Calculated properties

| crystal | functional | remark | result |
|---|---|---|---|
| Pt<sub>3</sub>Zn/silicon(110) Schottky junction | r²SCAN | - | interface energy -2.38 J/m² |
| radium(110)/tantalum diboride (10-11) interface | r2SCAN+rVV10 | - | work of separation 1.62 J/m²; shortest distance across 2.88 Å; contact potential -2.15 eV |
| hexagonal zinc sulfide (10-10) [4H polytype]/aluminum niobate (001) | r2SCAN+rVV10 with HSE06 band edges | - | valence offset (film less substrate) 2.21 eV; conduction offset (film less substrate) 0.54 eV |
| P-6m2 MoC(11-20) on Pna21 MgSiN2(100) | r2SCAN+rVV10 | this method failed a lab check: work of separation | work of separation 3.18 J/m² |
| indium arsenide (100)/indium phosphide (100), coincidence cell 2 | HSE | - | valence offset (film less substrate) 0.39 eV |
| Fdd2 Ba3P4(100) on Pnma SrIn2O4(100) | r2SCAN+rVV10 with HSE06 band edges | - | valence offset (film less substrate) 2.69 eV; conduction offset (film less substrate) 0.28 eV |
| zinc tin phosphide (100)/cubic cadmium sulfide (100) interface, coincidence cell 2 | r2SCAN+rVV10 | - | shortest distance across 2.39 Å |
| amorphous Ge0.7Hf0.3O2 on 4H-SiC | r2SCAN with hybrid band edges | a learned potential made the glass; this method failed a lab check: barrier for electrons | electron barrier 0.497 eV |